{"formula": "NaBiSn2O6", "sg": "P4mm", "xc": "mBJ", "electron effective mass [m_e]": 0.32}
{"formula": "Hg11Ga4P4Cl16", "sg": "C2/m", "xc": "DFT (LDA)", "electron effective mass [m_e]": 0.48}
{"formula": "LiPb2O6I", "sg": "Fm-3m", "case": "(111) biaxial strain, ε = +3%", "xc": "DFT-PBE", "electron effective mass [m_e]": 0.88}
{"formula": "Na2La2Zr3O10", "sg": "I4/mmm", "case": "in the Na2La2Ti3O10 lattice", "xc": "r2SCAN+D3(BJ)", "electron effective mass [m_e]": 0.57}
{"formula": "Na2O (sodium oxide)", "sg": "Pnma", "case": "+3% uniaxial deformation along [100], cell otherwise fixed", "xc": "DFT-PBE", "electron effective mass [m_e]": 0.29}
{"formula": "Ta3NbO10", "sg": "Amm2", "case": "uniaxial strain ε = +0.5% along [100]", "xc": "DFT-PBE", "electron effective mass [m_e]": 0.86}
{"formula": "Sn2SSe", "sg": "Pmn21", "case": "+0.5% uniaxial strain along [001]", "xc": "rev-vdW-DF2", "electron effective mass [m_e]": 0.18}
{"formula": "CuBiO2", "sg": "Immm", "case": "(010) biaxial strain, ε = -0.75%", "xc": "DFT (r2SCAN)", "electron effective mass [m_e]": 0.38}